Q: What does PBEsol give for Ti2LaO6 [I-42m]?
A: The V/N is 12.6 Å³ per atom.

Task: estimate the r2SCAN+rVV10 result for NiCs2Cl5 [I4mm].
Answer: V/N 31.5 Å³ per atom

Q: What does PET-OMat-S (machine-learned potential) give for Ru5Mo2 [R-3m]?
A: The V/N is 14.4 Å³ per atom.

Task: estimate the r2SCAN result for AlInPAs [Cm].
Answer: V/N 24.1 Å³ per atom

Q: What does PET-OMat-S (machine-learned potential) give for Al3Ni2PdHf3 [P-62m]?
A: The V/N is 16.3 Å³ per atom.

Task: estimate the r2SCAN result for Hf8Al3GaS2 [P1].
Answer: V/N 19.0 Å³ per atom

Q: What does PET-OMat-S (machine-learned potential) give for Al2Ni2PtRu [P4mm]?
A: The V/N is 12.9 Å³ per atom.

Task: estimate the PET-MAD-S 1.6 (machine-learned potential) result for PbSiGe16C2 [Pm].
Answer: V/N 21.3 Å³ per atom

Q: What does PET-OMat-S (machine-learned potential) give for ordered PbS0.75Se0.25 [Pmmn]?
A: The V/N is 27.8 Å³ per atom.

Task: estimate the LDA result for V5NbC4 [P4/m].
Answer: V/N 9.4 Å³ per atom

Q: What does PBEsol give for SnAu2SrSe2S2 [C2]?
A: The V/N is 26.0 Å³ per atom.

Task: estimate the MACE-MPA-0 (machine-learned potential) result for In2AgAuNi [P3m1].
Answer: V/N 19.8 Å³ per atom